Within PBE+D3(BJ), Ca3PBi [P-6m2] is found to have a volume of 35.3 Å³/atom.